Sr<sub>2</sub>SbCl (space group I4<sub>1</sub>/amd)
functional: r2SCAN+rVV10
basal-plane hole effective mass: 0.41 m₀
effective hole mass along the crystallographic c axis: 0.42 m₀

Ru3Rh (space group Pmm2)
functional: r2SCAN
average net Bader charge per Ru atom: 0.06 e
average net Bader charge per Rh atom: -0.17 e

Cs<sub>2</sub>CdO<sub>2</sub> (space group C2/m)
functional: r2SCAN+rVV10
E<sub>f</sub>: -1.27 eV/atom

CrAu<sub>5</sub> (space group C2/m)
functional: r2SCAN
d<sub>NN</sub>(Au–Au): 2.85 Å
minimum Cr–Au interatomic distance: 2.87 Å

Ba<sub>4</sub>Pt<sub>2</sub>Au<sub>5</sub> (space group P2/m)
functional: r2SCAN
D(E<sub>F</sub>) with spin-orbit interaction: 0.27 per eV per atom

CaIn<sub>2</sub>Ga (space group I4/mmm)
functional: r2SCAN
average Bader volume per Ca atom: 14.3 Å3
average Bader volume per In atom: 29.0 Å3
average Bader volume per Ga atom: 24.3 Å3

Sr4CaY3Te8 (space group R-3m)
functional: r2SCAN+rVV10
Y 4d PDOS per atom integrated over occupied states: 2.1
Te 5s PDOS per atom integrated over occupied states: 1.7
normalized first moment of the occupied Te 5s projected density of states about E<sub>F</sub>: -12.47 eV
Te 5p PDOS per atom integrated over occupied states: 5.0
normalized first moment of the occupied Te 5p projected density of states about E<sub>F</sub>: -4.09 eV

Sn (space group P6<sub>3</sub>/mmc), 119Sn Mössbauer spectrum
functional: r2SCAN
average Mössbauer isomer shift (IS) referenced to CaSnO<sub>3</sub> or SnO<sub>2</sub>: 2.95 mm/s